Simulation summary

MgZnSe2 (space group R3m), -1.2% biaxial strain in the (0001) plane by PBEsol+U → strain energy Es 2.363 meV per atom, ⟨σ∥⟩ (tension positive) -1.268 GPa
SnInTlMgS4 (space group I222, orthorhombic) by AK13 → electron band mass 0.42 m0